Simulation summary

Formula; Symmetry; Case; Method; Remark; Electron affinity χ [eV]
6H-CdI2; P-3m1; sheet, 3 layers; revPBE+D3(BJ); -; 3.69
SnSiO4 (010); Cmmm; slab thickness = 9.8 Å; DFT (PBE); -; 5.73
Si2CGe (11-20); R3m; slab thickness = 3.5 Å; WC; -; 4.15
zinc fluoride; -; slab model of the (001) surface, thickness ≈ 8 Å; DFT (PBEsol); -; 4.04
bismuth-I (11-20); -; slab thickness = 6.9 Å; r2SCAN meta-GGA; -; 4.30
In6PN5; P31m; (10-10) surface, 10.9 Å film; r2SCAN meta-GGA; -; 4.47
KSbO3; R-3; (10-11) surface, 9.1 Å film; r2SCAN+D3(BJ); -; 1.73
half-Heusler TiNiSi (110); -; slab thickness = 3.9 Å; DFT (PBEsol); -; 4.06
PbSnSeTe (11-20); R3m; slab thickness = 4.4 Å; DFT (PBE); -; 3.50
HfSSe; P3m1; 2D sheet, 3 monolayers; DFT-LDA; doubtful; 5.73
HgSe; -; (110) film, about 9 Å thick; DFT-LDA; -; 4.83
ZnSiCS; -; (11-20) film, about 8 Å thick (on the ordered crystal's own axes), with Te for the outermost S; vdW-DF; -; 3.73
orthorhombic calcium bromide (001); -; slab thickness = 6.5 Å; HSE06 hybrid DFT; -; 1.83
ScCu2AlO4 (010); C2/m; slab thickness = 4.5 Å; DFT (PBEsol); -; 2.57
In2GaAlP4 (11-20); P3m1; slab thickness = 10.1 Å; DFT (PBE); -; 3.87
GeSe2O6; P21/c; (010) surface, 7.0 Å film; DFT (PBE); -; 4.18